Calculations on Br on O's site in rhombohedral LaAlO3 (space group R-3c) with r²SCAN yield a minimum Br–Al interatomic distance in charge state +1 of 2.27 Å and a displacement of Br from the lattice site in charge state +1 of 0.15 Å. Calculations on a Br dopant on an As site in luzonite-type Ga3AlAs4 (ordered phase of the alloy) with HSE06 yield a minimum Br–Al interatomic distance in charge state +2 of 2.58 Å, a displacement of Br from the lattice site in charge state +2 of 0.04 Å, a minimum Br–Al interatomic distance in charge state 0 of 2.50 Å and a displacement of Br from the lattice site in charge state 0 of 0.08 Å.